Computed values

## ThScBi (I4/mmm)
r²SCAN+rVV10 results
largest atomic moment: 0.56 μB
magnetisation: 0.00 T
size of the spin polarisation at Fermi level: 0.00 %
lead of parallel spins over the best other order: -8 meV per magnetic atom

## Ti3C2N (P4/nmm)
r2SCAN meta-GGA results
formation energy: -1.32 eV/atom

## La2Ir2O7 (Fd-3m)
r2SCAN meta-GGA results
remark: the magnetic order is undecided
magnetic moment: 0.00 μB/atom

## Zn₄PSe₂I(102) surface (I-42m)
r2SCAN meta-GGA results
surface energy: 0.45 J/m2

## LiBiO3 (Pccn)
r²SCAN+rVV10 results
shear modulus: 58 GPa
Young's modulus: 147 GPa

## WC-type MoC(11-20) surface
DFT-LDA results
work function: 4.55 eV
expt.: MoC (phase not stated): work function 3.8 eV

## ZnSc11N12 (Cmmm)
DFT (PBEsol) results
density: 4.55 g/cm³
energy above competing phases: 65 meV/atom
states at Fermi level: 0.21 per eV per atom

## MnAuBi₄ (P2₁/c)
r2SCAN meta-GGA results
remark: the magnetic order is undecided
largest atomic moment: 3.94 μB
magnetisation: 0.26 T
size of the spin polarisation at Fermi level: 29 %
lead of parallel spins over the best other order: 1 meV per magnetic atom

## Ba5MgSc2Mo2O15 (R-3m)
HSE06 hybrid DFT results
volume: 13.6 Å³/atom

## Y₂BiInS₆ (Ibca)
r2SCAN meta-GGA results
bulk modulus: 65 GPa

## Ba₂YF₇(10-1) surface (C2/c)
r2SCAN meta-GGA results
surface energy: 0.47 J/m2

## Zr6Ni7Sn6 (P-4m2)
r2SCAN meta-GGA results
bulk modulus: 136 GPa

## Sr₃TeO₆ (P2₁/c)
HSE06 hybrid DFT results
magnetic moment: 0.00 μB/atom

## Li₁₁Ti₂₄N₃₆ (Pmmm)
r2SCAN meta-GGA results
shear modulus: 148 GPa
Young's modulus: 362 GPa

## CsLa₂YTe₄(01-18) surface (R-3m)
r²SCAN+rVV10 results
surface energy: 0.47 J/m2

## Ti₂TaN₃ (C2/m)
r2SCAN meta-GGA results
magnetic moment: 0.00 μB/atom

## PbB₂O₄ (R3c)
r2SCAN meta-GGA results
magnetic moment: 0.00 μB/atom

## Cu2SiTeSe2 (Cc)
HSE06 hybrid DFT results
computed least direct gap: 1.61 eV
computed band gap with spin-orbit coupling: 1.53 eV

## Hg₂Cd₆ZnTe₃Se₆ (Imm2), V_Cd[0] defect, cadmium-rich environment
r²SCAN+rVV10 results
formation energy: 2.79 eV

## In4AlAs5 (R3m)
HSE06 hybrid DFT results
volume: 27.3 Å³/atom

## AuHf₃₀SbC₁₅Br₂₉(001) surface (Cm)
the study of adsorption in HSE06 (starting from r²SCAN's structures) results
adsorption energy of H by HSE06: -0.59 eV
adsorption energy of OH by HSE06: 0.13 eV
adsorption energy of H less that of OH by HSE06: -0.71 eV

## MgIn₄Sn₂Te₅I₄ (P3m1)
r²SCAN+rVV10 results
formation energy: -0.57 eV/atom

## K₄Cu₂Te₂S (Pbcn)
HSE06 hybrid DFT results
computed least direct gap: 2.77 eV

## NiAlCrGeO6 (R3)
r²SCAN+U results
volume: 9.3 Å³/atom